Simulation summary

1. RbCaSbBr6 (space group P312): r²SCAN electron effective mass 1.12 electron masses
2. InGa2AlSb4 (space group P-42m): r²SCAN electron effective mass 0.04 electron masses
3. C14H8Hg2I4S6 (space group P-1), +0.75% biaxial strain in the (001) plane: r2SCAN+D3(BJ) electron effective mass 2.31 electron masses
4. AgLaSe2 (space group R-3m): GGA-PBEsol (remark: doubtful) electron effective mass 0.98 electron masses
5. Li3K2Br5 (space group No. 12): GGA-PBEsol electron effective mass 0.35 electron masses
6. CrSnInCl6 (space group No. 143): r2SCAN+rVV10 electron effective mass 1.59 electron masses
7. Zn2Mg2S3Se (space group No. 160): GGA-PBEsol electron effective mass 0.19 electron masses
8. CaGaAlSe3Te (space group P1): N12 electron effective mass 0.29 electron masses
9. chrysene (C18H12), at 0.5 GPa: HISS electron effective mass 1.09 electron masses
10. AgSbS2 (space group No. 62), (010) in-plane biaxial strain of +1%, no out-of-plane cell relaxation: r²SCAN electron effective mass 0.37 electron masses
11. AlGa4P2As3 (space group No. 44): r²SCAN electron effective mass 0.18 electron masses
12. SOBr2 (space group No. 11): r2SCAN+D3(BJ) electron effective mass 2.06 electron masses
13. La4AlSiNO8 (space group P21/c): GGA-PBEsol electron effective mass 0.62 electron masses
14. N-Nb2O5, (100) in-plane biaxial strain of +3%, no out-of-plane cell relaxation: HISS electron effective mass 0.74 electron masses; vs measured: Nb2O5 (α): electron mass = 4 m_e (oxygen-deficient, n-type, Seebeck effect)
15. AgBa2SbO6 (space group No. 87), +2.4% strain along the [001] axis, no transverse cell relaxation: HLE17 (remark: doubtful) electron effective mass 2.61 electron masses
16. Al3In4P6Sb (space group No. 160): r²SCAN electron effective mass 0.13 electron masses
17. HgZn3SSe3 (space group Cm), +1.2% biaxial strain in the (001) plane: r²SCAN electron effective mass 0.10 electron masses
18. SnK2As2 (space group No. 72): mBJ electron effective mass 1.41 electron masses
19. ZrO2 (space group Pca21), -3% biaxial strain in the (010) plane: MS1 electron effective mass 1.63 electron masses
20. BaHfSb2O8 (space group P-3m1): GGA-PBEsol electron effective mass 0.42 electron masses
21. Ta2Li2Se3S (space group No. 156): TASK electron effective mass 0.49 electron masses
22. C2Cl4N3P (space group No. 63), at 2 GPa: MS0 electron effective mass 3.24 electron masses
23. TlRbSn2O3 (space group R-3m): GGA-PBEsol electron effective mass 0.39 electron masses
24. FeTeCl7 (space group No. 1), at 4 GPa: r2SCAN+D3(BJ) (remark: doubtful) electron effective mass 4.30 electron masses